formula, system, functional, remark, nuclear quadrupole coupling constant C_Q of ¹⁷O [MHz]
a-In–Ga–Zn–O with cation ratio In:Ga:Zn = 2:2:1, "O atom (bonded to 1 In, 1 Ga and 2 Zn at 1.83 to 2.21 Å), defect-free, quenched sample 6", HSE06 on r2SCAN geometries, such values missed their lab check; a learned potential made the glass, -3.87
amorphous InGaZnO4 generated with a cooling rate of 3 K/ps, "O atom (bonded to 1 Ga and 2 Zn; 3.01 Å from the defect) at interstitial H (charge +1; as a hydroxyl; nearest metals Zn at 2.3 Å, Ga at 2.4 Å, In at 2.5 Å, In at 2.8 Å and Zn at 3.0 Å)", HSE06 on r2SCAN geometries, such values missed their lab check; a learned potential made the glass; includes a lasting rearrangement of the glass, 5.11
amorphous In-Ga-Zn oxide (In:Ga:Zn = 2:1:1), "O atom (bonded to 2 In and 1 Ga; 2.96 Å from the defect) at an O vacancy holding one H (charge -1; as H on metal; the missing O was bonded to 4 In; nearest metals In at 1.9 Å, In at 2.4 Å, In at 2.7 Å, In at 2.9 Å and In at 3.5 Å)", HSE06 on r2SCAN geometries, "such values missed their lab check; a learned potential made the glass; it may ionize in a larger cell; metals trap two of the electrons, and in HSE06 such forms are almost never as stable as charge +1", 6.09
a-In–Ga–Zn–O with cation ratio In:Ga:Zn = 1:2:1, "O atom (bonded to 1 In, 1 Ga and 1 Zn; to 2 In, 1 Ga and 1 Zn without the defect; 2.92 Å from the defect) at an O vacancy holding one H (charge -1; as H on metal; the missing O was bonded to 1 In and 2 Ga; nearest metals In at 1.6 Å, Ga at 1.7 Å, Ga at 2.0 Å, Zn at 3.4 Å and In at 3.8 Å)", LAK on r2SCAN geometries, "such values missed their lab check; a learned potential made the glass; metals trap two of the electrons, and in HSE06 such forms are almost never as stable as charge +1", -3.65
amorphous InGaO_x (In/Ga = 2/1), "O atom (bonded to 3 In and 1 Ga; 3.55 Å from the defect) at interstitial H (charge +1; as a hydroxyl; nearest metals Ga at 2.4 Å, In at 2.7 Å, Ga at 2.8 Å, Ga at 3.0 Å and In at 3.2 Å)", HSE06 on r2SCAN geometries, such values missed their lab check; a learned potential made the glass, -3.36
amorphous InZnO_x (In/Zn = 1/3), "O atom (bonded to 3 In and 1 Zn; 2.91 Å from the defect) at an O vacancy holding two H (charge 0; as two H on metals; the missing O was bonded to 1 In and 3 Zn; nearest metals Zn at 1.9 Å, Zn at 2.1 Å, Zn at 2.2 Å, In at 2.3 Å and Zn at 3.0 Å)", LAK on r2SCAN geometries, such values missed their lab check; a learned potential made the glass, -1.76